crystal  symmetry  system  theory  remark  result  measured
monoclinic RuO4  C2/c  -  HSE06 with spin-orbit coupling  -  valley splitting energy at the top of the valence band with the HSE06 hybrid functional 0.000 meV; Rashba-like share of the spin pattern at the bottom of the conduction band (HSE06 hybrid functional) 0.00 %; HSE06 Rashba fraction of the VBM spin texture 0.00 %  -
trigonal V2NiBaK2O8  P-3m1  -  r2SCAN+rVV10  the magnetic order is undecided  largest site-resolved magnetic moment 1.67 Bohr magnetons; μ_0M_s 0.12 T; energy of the lowest non-ferromagnetic order relative to the ferromagnetic state 2 meV per magnetic atom  -
cubic Os3ScC  Pm-3m  -  r2SCAN  -  average volume per atom 13.6 Å3/atom  -
La2GaAlO6  R-3  -  HSE06  -  calculated smallest direct gap 5.84 eV  -
hexagonal ordered W0.5Mo0.5S2  P-6m2  carriers: holes  PBEsol, with the gap widened to HSE06's  -  electronic part of the relative permittivity after widening the bandgap to that of HSE06 10.4; static permittivity εs (HSE06-corrected band gap) 10.4  -
orthorhombic AlGaMgO4  Imma  -  r2SCAN  -  BTE-calculated LTC along the a axis at 300 K using r2SCAN 27.56 W m⁻¹ K⁻¹; b-axis lattice thermal conductivity at 300 K from the Boltzmann transport equation with r2SCAN 23.10 W m⁻¹ K⁻¹; κL along c at 300 K (r2SCAN-BTE) 22.99 W m⁻¹ K⁻¹; phonon MFP at 50% of cumulative κL at 300 K from the Boltzmann transport equation with r2SCAN 150.5 nm; lattice contribution to the thermal conductivity at 300 K (directional average, single isotope per element, r2SCAN + BTE) 24.92 W m⁻¹ K⁻¹; τ_4ph⁻¹/τ_tot⁻¹ for heat-carrying modes (r2SCAN-BTE, T = 300 K) 2.0 %  -
spinel Fe2MnO4  -  -  r2SCAN+U  -  E_f -1.83 eV per atom  formation enthalpy -1226.3 kJ/mol (298 K)
cubic SnOsZrMg  F-43m  -  r2SCAN+rVV10  -  density ρ 9.95 g/cm3; cohesive energy 5.28 eV per atom  -
YBeB  P-6m2  (11-23) surface  r2SCAN  -  work function Φ 2.59 eV  -
cubic GaScLi6N4(211) surface  I213  -  r2SCAN  may be polar  surface formation energy 1.49 J m-2  -
orthorhombic ZnCuKP4  F222  -  HSE06  -  average volume per atom 19.4 Å3/atom  -
Ba3Al2Ge4  P31m  -  r2SCAN  -  elastic shear modulus 34 GPa; E 82 GPa  -
Ag2AuGe2Si3P6  I-42m  (110) surface  r2SCAN  -  surface formation energy 1.06 J m-2  -
monoclinic Al6Ni5O14  C2/m  -  HSE06  -  calculated smallest direct gap 4.95 eV  -
rhombohedral MoSmO3  R-3  -  r2SCAN+U  4f moments left out  net magnetic moment μ 0.00 μB/atom  -
orthorhombic MgSiAs2(011) surface  C222  -  r2SCAN  -  surface formation energy 0.71 J m-2  -
Li2CdGeO4  Pmn21  -  HSE06  -  net magnetic moment μ 0.00 μB/atom  -
triclinic AlHg4Tl2Br3Cl6  P1  -  HSEsol  -  calculated Eg 3.86 eV  -
tetragonal CuLiNaAsS4  I-4  -  r2SCAN+rVV10  -  net magnetic moment μ 0.00 μB/atom  -
tetragonal AlGaFe4Ta2  P4/mmm  -  PBEsol  -  elastic shear modulus 143 GPa; E 358 GPa  -
kesterite SnMgCu2Se4  -  -  HSE06  -  calculated smallest direct gap 0.97 eV  -
rhombohedral Bi3LuSr3  R3c  -  AMSET without the carriers' screening of phonons (r2SCAN's bands fitted to HSE06's, with spin-orbit coupling)  -  relative contribution of polar optical phonons to electron scattering in the pure crystal at 600 K 93 %; ratio of the maximum n-type power factor along the best axis to the worst-axis power factor at the same carrier concentration (AMSET, 600 K) 5.5; AMSET power factor at 600 K and optimal electron doping along the most favourable axis 16.1 μW/(cm K²); n-type electrical conductivity from AMSET at a carrier density of 10¹⁹ cm⁻³ and T = 600 K 24 S/cm; μn from AMSET at 600 K and 10¹⁹ electrons/cm³ 14 cm² V⁻¹ s⁻¹  -
tetragonal Ga7Fe16Sc6Sb  I4/mmm  -  r2SCAN  -  average volume per atom 15.1 Å3/atom  -
orthorhombic BaRbP  Pbcn  -  r2SCAN+rVV10  -  average volume per atom 35.0 Å3/atom  -